Simulation summary

Formula  Space group  Functional  Mean phonon frequency (Y) [cm-1]  Mean phonon frequency (O) [cm-1]  Mean phonon frequency (Se) [cm-1]
Y3O3Se  R-3  r²SCAN  181  398  155